Calculations on GaN (wurtzite), In content 16.7% of cation sites ((0001) film, +2% biaxial strain, one Ga40In8N48 SQS, lowest-barrier unconstrained switching path found, 48 f.u.) with PBEsol (remark: not checked against measurements) yield a switching barrier of 100.1 meV per formula unit.

Calculations on the etch step (*Ge)GeF3 + HF(g) + NH3(g) → *GeH + GeF4(g) + NH3(g) (HF breaking the last Ge-Ge back bond, with NH3 as the proton's relay; once the site has reacted with 2 HF) on Ge(100)-(2×1), with one H on each dimer atom (1.28 nm² cell) with r²SCAN+rVV10 (remark: the saddle covers only part of the step) yield a zero-point correction to the activation barrier (from the adsorbed state) of -0.11 eV and a zero-point correction to the transition-state energy (relative to the separated reactants) of 0.03 eV.

With HSE06 ΔSCF, we obtain for an Al atom (bonded to 1 H at 1.69 Å and 4 O at 1.80 to 1.88 Å; bonded to the added H; 1.7 Å into the amorphous Al2O3 from the interface at the Ga face (0001) of Al0.25Ga0.75N) at interstitial H (charge -1; 0.3 Å into the amorphous Al2O3 from the interface at the Ga face (0001) of Al0.25Ga0.75N) in a stack of Al2O3 on Al0.25Ga0.75N(0001) (remark: atoms' shifts narrowly missed their lab check; one small model of the interface; the glass has partly ordered; the frozen core made Al's shifts 12% off in test molecules) a core-level Al 2p binding-energy shift (relative to the same atom without the defect) of -1.03 eV.

Calculations on the recoil ejection of Hf from the surface of a-HfO2, initially bare, with O swapped for 2 F at 0.8 nm⁻² (outward normal recoil of Hf (5 Hf-O, 1 Hf-F surface bonds, depth 1.08 Å below the top atom), cell area 1.19 nm², 0 K) with r²SCAN+rVV10 on r²SCAN geometries (remark: not checked against measurements; a learned potential made the glass) yield a frozen-atom removal energy (to take neutral Hf far away with every atom frozen) of 24.89 eV.

With r²SCAN+rVV10, we obtain for a gain peak (mostly the C-H stretch of CH3 bonded to C) in the infrared difference spectrum (after less before, reacting groups only, field normal to the surface, 20 cm-1 line width) of the step ZnEt2 → ZnEt* + Et* on clean Mo(110) surface (in-plane cell area of 1.1 nm²) (remark: such values missed their lab check in r2SCAN+rVV10; the product may have lower forms) a harmonic wavenumber of 2348 cm-1.

With RPBE, we obtain for O-vacancy defect near the interface of an amorphous Y2O3 film on amorphous SiO2 (0.7 Å into the amorphous Y2O3 from interface 1, total charge 0, reaction: the O vacancy + H2 → 2 H on its cations) (remark: one path at one site in one model; the H2 is bound to the site; the start is hardly a minimum; not checked against measurements) a forward barrier of 0.03 eV and a reaction energy (final less initial state) of -1.19 eV.

With transition-state theory on r²SCAN+rVV10, we obtain for a single C adatom on Zn(0001) (remark: this method missed its lab check on barriers; the adatom is partly embedded, or the surface buckles under it; the prefactor is assumed, and may be tenfold off) a rate per path of hopping in the easiest direction (25 °C) of 210000 s⁻¹, a rate per path of hopping in the easiest direction (100 °C) of 8.3e+06 s⁻¹, a rate per path of hopping in the easiest direction (250 °C) of 6e+08 s⁻¹ and a rate per path of hopping in the easiest direction (400 °C) of 6.9e+09 s⁻¹.

With r²SCAN+rVV10, we obtain for the reaction Hf(HCOO)* + F* + HCOOH(g) → Hf(HCOO)2* + HF(g) at a top Hf atom (originally bonded to 6 F; already out on the surface, 6.3 Å from its lattice site) on m-HfO2(-111) fluorinated to 18.3 F per nm² (1.31 nm² cell of a rebuilt version of the surface) (remark: not checked against measurements; includes a rearrangement of the surface; the surface has many rebuilt forms, and lower ones may exist; the surface is metastable, as it has a lower form) a reaction energy of the ligand's uptake of -0.42 eV.

With harmonic transition-state theory on optB88-vdW//rev-vdW-DF2, we obtain for SiF3N(CH3)2* decomposition to N(CH3)2* and SiF3* over the Si-terminated (210) facet of HfSi (lattice parameters ordered b < c < a) (remark: the same calculation in rev-vdW-DF2 missed its lab check on barriers; DFT didn't follow the whole path) a log10 of the forward rate constant in s⁻¹ (200 °C) of 8.2, a log10 of the forward rate constant in s⁻¹ (300 °C) of 9.0, a log10 of the forward rate constant in s⁻¹ (400 °C) of 9.5, a log10 of the backward rate constant in s⁻¹ (300 °C, per site at unit coverages) of 4.7 and a log10 of the reaction probability per collision from the gas (300 °C) of -0.6.

With r2SCAN, we obtain for one impact of a neutral 5 eV Cl atom on rearranged form of amorphous SiO2 with F (incident along the normal, on a line that passes 0.56 Å from F 1.4 Å below the top and 0.92 Å from Si 2.3 Å below the top, slab at 0 K, at the moment of the greatest force on the projectile) (remark: not checked against measurements; one trajectory, not a mean; a learned potential made the glass) a potential energy (relative to the slab at rest and the projectile far away) of 2.13 eV.

With HSE06, we obtain for single In adatom on a freestanding 1T-PtS2 monolayer (remark: such sites, shapes and spins missed their lab check) a height of the In atom above the sheet's outer atomic plane (charge 0) of 2.29 Å, a Bader charge of the In atom (charge 0) of 0.70 e, a net spin moment (charge -1) of 0.0 μB, a distance from the In atom to its nearest neighbour, S (charge -1) of 2.72 Å, a height of the In atom above the sheet's outer atomic plane (charge -1) of 2.27 Å and a Bader charge of the In atom (charge -1) of 0.60 e.

Calculations on a ferroelectric o-phase (Pca21) ZrO2 (001) layer between two grounded Mo (110) contacts (8 cation planes thick, bcc Mo strained to fit the film, abrupt single-domain model, polarization counted from cubic fluorite, with 1/2 O added for each outermost cation at its top interface, at the bottom electrode) with RPBE on r²SCAN+rVV10 geometries (remark: the same calculation in r2SCAN+rVV10 missed its lab check; includes any change in the interface's bonding) yield a change in the electron barrier on polarization switching (pointing away from the electrode minus toward it) of -0.06 eV.

Calculations on an O atom (neighbours Zn at 1.97 Å (which has 4 O), Zn at 1.97 Å (4 O), Zn at 1.98 Å (4 O), Zn at 2.25 Å (4 O); 2.31 Å from the defect) at an O vacancy (charge 0; the missing O was bonded to 4 Zn; nearest metals Zn at 1.7 Å, Zn at 1.8 Å, Zn at 2.0 Å, Zn at 3.1 Å and Zn at 3.3 Å) in amorphous Ga-Zn oxide (Ga:Zn = 1:2) (1 eV broadening, energy scale calibrated to ZnO's measured peak) with r²SCAN with half a core hole (remark: such values missed their lab check; a learned potential made the glass) yield an onset of the O K-edge absorption (where the cross-section reaches 0.25 Mb) of 531.10 eV, a centroid of the O K-edge absorption (over 528 to 548 eV) of 538.36 eV, a peak energy of the O K-edge absorption (1st of 2 peaks) of 535.5 eV and a peak energy of the O K-edge absorption (2nd of 2 peaks) of 542.1 eV.

Calculations on gaseous GeH2(vinyl) (name: dihydrido(vinyl)germanium) with binary-encounter-Bethe (BEB) theory on G0W0 levels//ωB97X-D3(BJ) (remark: this method missed its lab check) yield a peak total electron-impact ionization cross section of 9.95 Å².

With rev-vdW-DF2, we obtain for atomic I adsorbed on Al-terminated θ-CuAl2(001) precovered with 3.4 CH3CH(CH2)CH3 per nm² (in-plane cell area 1.46 nm²) (remark: the surface itself rearranges) a shortest bond from adsorbate I to surface Al of 2.67 Å.

With PBEsol on r²SCAN geometries, we obtain for an Os-for-Si substitution (Os_Si) in titanium monosilicide (TiSi) in Pnma, No. 62 (remark: not checked against measurements) a solution energy (against bulk Os and bulk Si) of 2.03 eV.